DFT results

| Formula | Case | Theory | Remark | Result |
|---|---|---|---|---|
| gaseous Ir(O2CH) | name: (formato)iridium | r2SCAN-D4//ωB97X-D3(BJ) | not checked against measurements; a ground state's spin is unsure | IE_v 8.58 eV; AIE 8.10 eV; VEA 1.53 eV; EA_ad (rearranged anion structure) 2.07 eV |
| Ru(EtCp)2 adsorbed on bare AlN(10-10) | coverage 0.59 × 10¹⁴ cm⁻², molecular state | RPBE-D3//r2SCAN+rVV10 | not checked against measurements; partly dissociated, with a bond stretched by over 18% | ΔE_ads (negative means binding) -1.54 eV |